{"compound": "FeB-type titanium monosilicide", "space_group": "Pnma", "system": "dilute Pd solute", "method": "r²SCAN", "Si-site substitutional solution enthalpy of Pd [eV]": 0.63, "heat of solution of palladium on the silicon sublattice at the solubility limit [eV]": 1.65, "volume change per Pd atom substituting for Si [Å3]": 6.3}